First-principles data

Q: What does r2SCAN+rVV10 give for the 119Sn Mössbauer spectrum of Pb3SnTe4 in Pm-3m?
A: The Sn Mössbauer shift δ (w.r.t. CaSnO₃ or SnO₂) is 3.57 mm/s and the Sn Mössbauer ΔEQ is 0.00 mm/s.

Q: What does r2SCAN meta-GGA give for the 119Sn Mössbauer spectrum of V6IrSn in Pm-3?
A: The Sn Mössbauer shift δ (w.r.t. CaSnO₃ or SnO₂) is 1.49 mm/s and the Sn Mössbauer ΔEQ is 0.00 mm/s.

Q: What does r2SCAN+rVV10 give for the 119Sn Mössbauer spectrum of RbPuSn2F8 in P2/m?
A: The Sn Mössbauer shift δ (w.r.t. CaSnO₃ or SnO₂) is 3.81 mm/s, the Sn Mössbauer ΔEQ is 1.72 mm/s, the main component Vzz of the EFG tensor at Sn is -20.7 ×10²¹ V/m² and the (Vxx − Vyy)/Vzz at the Sn site is 0.01.

Q: What does r2SCAN+rVV10 give for the Mössbauer signal from 119Sn nuclei in Cs₃PaSn₂S₆ in C2/m?
A: The Sn Mössbauer shift δ (w.r.t. CaSnO₃ or SnO₂) is 3.93 mm/s, the Sn Mössbauer ΔEQ is 0.06 mm/s, the main component Vzz of the EFG tensor at Sn is -0.64 ×10²¹ V/m² and the (Vxx − Vyy)/Vzz at the Sn site is 0.90.

Task: estimate the r2SCAN meta-GGA result for the 119Sn Mössbauer spectrum of Ba3Fe10SnO20 in C2/m.
Answer: Sn Mössbauer shift δ (w.r.t. CaSnO₃ or SnO₂) 0.20 mm/s, Sn Mössbauer ΔEQ 0.82 mm/s, main component Vzz of the EFG tensor at Sn -9.93 ×10²¹ V/m² and (Vxx − Vyy)/Vzz at the Sn site 0.04

Task: estimate the r2SCAN meta-GGA result for the 119Sn Mössbauer spectrum of Ti3SnH in Pm-3m.
Answer: Sn Mössbauer shift δ (w.r.t. CaSnO₃ or SnO₂) 1.43 mm/s, Sn Mössbauer ΔEQ -0.06 mm/s, main component Vzz of the EFG tensor at Sn 0.78 ×10²¹ V/m² and (Vxx − Vyy)/Vzz at the Sn site 0.00

Task: estimate the r2SCAN+rVV10 result for the Mössbauer signal from 119Sn nuclei in Ac₂SnBr₈ in C2/m.
Answer: Sn Mössbauer shift δ (w.r.t. CaSnO₃ or SnO₂) 4.25 mm/s, Sn Mössbauer ΔEQ -0.47 mm/s, main component Vzz of the EFG tensor at Sn 5.55 ×10²¹ V/m² and (Vxx − Vyy)/Vzz at the Sn site 0.39

Q: What does r2SCAN+rVV10 give for the Mössbauer signal from 119Sn nuclei in RbPuSnSe₃ in P2₁/m?
A: The Sn Mössbauer shift δ (w.r.t. CaSnO₃ or SnO₂) is 2.84 mm/s, the Sn Mössbauer ΔEQ is 0.95 mm/s, the main component Vzz of the EFG tensor at Sn is -11.4 ×10²¹ V/m² and the (Vxx − Vyy)/Vzz at the Sn site is 0.15.

Q: What does r2SCAN meta-GGA give for the 119Sn Mössbauer spectrum of Ga7Sn in I4/mmm?
A: The Sn Mössbauer shift δ (w.r.t. CaSnO₃ or SnO₂) is 2.63 mm/s, the Sn Mössbauer ΔEQ is -0.73 mm/s, the main component Vzz of the EFG tensor at Sn is 8.81 ×10²¹ V/m² and the (Vxx − Vyy)/Vzz at the Sn site is 0.00.

Q: What does r2SCAN meta-GGA give for the Mössbauer signal from 119Sn nuclei in Zr₂Zn₂Sn in Cmmm?
A: The Sn Mössbauer shift δ (w.r.t. CaSnO₃ or SnO₂) is 1.61 mm/s, the Sn Mössbauer ΔEQ is 1.19 mm/s, the main component Vzz of the EFG tensor at Sn is 12.5 ×10²¹ V/m² and the (Vxx − Vyy)/Vzz at the Sn site is 1.

Q: What does r2SCAN meta-GGA give for the Mössbauer signal from 119Sn nuclei in Au₄Al₃Sn in Pmm2?
A: The Sn Mössbauer shift δ (w.r.t. CaSnO₃ or SnO₂) is 2.22 mm/s, the Sn Mössbauer ΔEQ is 0.57 mm/s, the main component Vzz of the EFG tensor at Sn is -6.12 ×10²¹ V/m² and the (Vxx − Vyy)/Vzz at the Sn site is 0.87.

Task: estimate the r2SCAN meta-GGA result for the Mössbauer signal from 119Sn nuclei in SrIrPdGaSn in P4/nmm.
Answer: Sn Mössbauer shift δ (w.r.t. CaSnO₃ or SnO₂) 1.64 mm/s, Sn Mössbauer ΔEQ 0.45 mm/s, main component Vzz of the EFG tensor at Sn -5.45 ×10²¹ V/m² and (Vxx − Vyy)/Vzz at the Sn site 0.00